| Compound | Theory | Remark | Result |
|---|---|---|---|
| rhombohedral Ga$_{2}$O$_{3}$(0001)/SnTe(111) interface | r2SCAN+rVV10 | - | work per unit area to separate the interface into two free surfaces 0.562 J m-2; d$_{min}$ (film–substrate) 2.30 Å; interface dipole (ID) -0.130 eV |
| Hf(0001)/Ba$_{4}$Sb$_{2}$O(001) interface | r2SCAN+rVV10 | this method failed a lab check: work of separation | work per unit area to separate the interface into two free surfaces 1.34 J m-2 |